DFT results

compound & space group & system & method & remark & theoretical electronic band gap [eV] & measured \\
\hline
S6 Sn2 Ti1 & #162 & 2D slab, 2L & HSE06+D3 & - & 1.43 & - \\
Mo2 Nb1 V6(100) surface & #12 & 9.1 Å thick layer & r2SCAN+D3(BJ)-ATM+SOC & - & 0.00 & - \\
Ag1 Au1 Ba1 Ge2 & #119 & - & DFT-HSE06 & - & 0.00 & - \\
V2AlC & - & (11-20) film, about 7 Å thick (on the ordered crystal's own axes), with Sn for the outermost Al & DFT-PBEsol & - & 0.00 & - \\
Ba8 Ir1 Sr6 & #148 & - & DFT-HSE06 & - & 0.00 & - \\
ScOCl & Pmmn & sheet, 2 layers & HSE06+D3 & - & 6.05 & - \\
ordered Cs0.5Rb0.5BiS2 & #5 & - & DFT (LDA) & - & 1.71 & - \\
Co4 Ni1 Pd2(11-20) surface & #160 & 6.4 Å thick layer & DFT-PBEsol & - & 0.00 & - \\
C4 Mo2 Si1 Zr1 & #156 & - & DFT-PBEsol & - & 0.00 & - \\
Ag2 La2 O5 & #12 & - & r2SCAN-L & - & 0.00 & - \\
Cu1 I1 O6 Sr1(11-20) surface & #149 & 5.1 Å thick layer & HISS & - & 2.81 & - \\
Sn1 Ti5(100) surface & #65 & 6.0 Å thick layer & DFT-HSE06 & - & 0.00 & - \\
Rh4 Sc1 & #87 & - & PBEsol+DMFT & - & 0.00 & - \\
Pd3 V2(110) surface & #139 & 5.7 Å thick layer & DFT-HSE06 & - & 0.00 & - \\
TbOCl (terbium oxide chloride) & #129 & (100) surface, 5.8 Å thick layer & N12-SX & doubtful & 4.86 & - \\
Al1 Ni4(001) surface & #87 & 5.3 Å thick layer & DFT-HSE06 & - & 0.00 & - \\
Al1 O3 Sn1(10-10) surface & #162 & 8.6 Å thick layer & mBEEF & - & 2.56 & - \\
Co5 Mo1(10-10) surface & #189 & 11.3 Å thick layer & HSEsol & - & 0.00 & - \\
SrO2 & Immm & (001) surface, 9.7 Å film & GW (G0W0 from r2SCAN) & doubtful & 4.42 & - \\
MnFe2Ni2 & R-3m & - & DFT-HSE06 & - & 0.00 & - \\
Lu1 S6 Sc1 Y2 & #12 & - & DFT-HSE06 & - & 1.53 & - \\
C40 TiSi2 & P6222 & (0001) surface, 8.7 Å film & HSE03 & - & 0.00 & bulk TiSi2 (face-centred orthorhombic, Fddd): band gap 0 eV (a metal, no gap) \\
ordered Hf0.2Zr0.8Zn(110) surface & #123 & 4.6 Å thick layer & optB88-vdW & - & 0.00 & - \\
Cs2MnBr6 & Fm-3m & (111) surface, 12.2 Å film & DFT-r2SCAN & - & 0.83 & - \\